[r2SCAN meta-GGA] (310)-oriented spinel zinc aluminum selenide surface: surface energy = 0.5 J/m^2
[r2SCAN meta-GGA] Cu10In4Ga5AlS20 (P1): magnetic moment = 0.0 μB/atom
[r2SCAN meta-GGA] scheelite thorium germanate: G-modulus = 71 GPa, Young's modulus = 189 GPa
[r2SCAN+U] Mn2TaMoO6 (R3): magnetic moment = 0.7 μB/atom
[r2SCAN meta-GGA] Ni2SiS4 (Fd-3m): formation energy from the elements = -0.6 eV atom⁻¹
[r2SCAN meta-GGA] Pu5AgHg2 (Pn-3m) (remark: the magnetic order is undecided): magnetic moment = 0.0 μB/atom
[r2SCAN+DMFT at 600 K with a fixed double counting] CoIrZn2 (I4/mmm), double counting: fixed, bands: r2scan, kelvin: 600: magnetic-ion PDOS normalized to the total DOS at the poorer DMFT gap edge (0 when the gap is absent or determined by a wide band) = 0.00 %
[r2SCAN+U] CrP2O7 (P-1): maximum local moment m_max = 1.78 Bohr magnetons, saturation magnetisation μ_0M_s = 0.19 T
[r2SCAN meta-GGA] Fe2Ni2Ir (P-4m2): formation energy from the elements = -0.1 eV atom⁻¹
[r2SCAN meta-GGA] RbCuMnSe2 (I-4m2): energy gain of the lowest magnetic state found (collinear or noncollinear) over the trial's own order = 0.0 meV per magnetic atom, energy lowering due to spin noncollinearity with the structure frozen = 0.0 meV per magnetic atom, energy gain of noncollinear order over the lowest collinear state = 0.0 meV per magnetic atom, E(lowest coplanar or collinear) − E(noncoplanar) = 0.0 meV per magnetic atom, stabilization energy of the lowest collinear or noncollinear state relative to the ferromagnet = 123 meV per magnetic atom, magnetisation with non-collinear order allowed = 0.00 T
[r2SCAN meta-GGA] Li3NbO4 (I-43m): crystal density = 3.99 g/cm3, formation energy ΔEcp relative to the most competing phases = -35 meV per atom, E_coh = 5.44 eV atom⁻¹
[HSE06 hybrid DFT] NiScRhO5 (Cc): cell volume per atom = 11 Å³/atom
[r2SCAN meta-GGA] YTa3N6 (I4/mmm): crystal density = 9.26 g/cm3, formation energy ΔEcp relative to the most competing phases = 272 meV per atom, E_coh = 6.84 eV atom⁻¹, total density of states (TDOS) at EF = 0.14 per eV per atom
[r2SCAN+rVV10] TeSe2 (C2): incompressibility = 22 GPa
[r2SCAN+U] NiFe3O5F (C2): formation energy from the elements = -1.7 eV atom⁻¹
[r2SCAN meta-GGA] TaNiB (Pmmn): computed band-gap energy = 0.0 eV
[r2SCAN meta-GGA] VPd2 (Cmcm): crystal density = 10.11 g/cm3, formation energy ΔEcp relative to the most competing phases = 13 meV per atom, E_coh = 4.59 eV atom⁻¹, total density of states (TDOS) at EF = 0.64 per eV per atom
[r2SCAN+U] LiMg8Mn2ScV3O15 (Cm): formation energy from the elements = -2.7 eV atom⁻¹
[r2SCAN meta-GGA] VMn2Co3B3 (Pmma), (001) surface: surface energy = 3.0 J/m^2
[r2SCAN+U] Ni3Cr2O6 (C2/m): formation energy from the elements = -1.7 eV atom⁻¹
[r2SCAN meta-GGA] L12 ZrPt3: formation energy from the elements = -1.1 eV atom⁻¹; vs experiment: ZrPt3 (P63/mmc): formation enthalpy -552 kJ/mol, or -1.43 eV/atom (298 K)
[r2SCAN+U] LiNbO3-type FeInO3: crystal density = 6.40 g/cm3, formation energy ΔEcp relative to the most competing phases = 35 meV per atom
[r2SCAN meta-GGA] MgSiO3 (magnesium metasilicate) (Pnma): incompressibility = 139 GPa; vs experiment: MgSiO3 (ilmenite): bulk modulus 212 GPa (isothermal)
[G0W0@HSE06] MgSn2VO6 (R-3): smallest same-spin direct gap from G0W0 on top of HSE06 = 1.65 eV, spin splitting of the conduction band edge (HSE06+G0W0) = 0.00 eV, HSE06+G0W0 band gap = 1.65 eV, VBM exchange splitting ΔEex (G₀W₀/HSE06) = 0.00 eV